tetragonal scheelite VBiO4(101), 4.7 Å film by DFT (r2SCAN) => EA 3.41 eV
MgBe2Hg9S6Te6 [Cm] by r2SCAN+D3(BJ) => formation energy per atom -0.34 eV per atom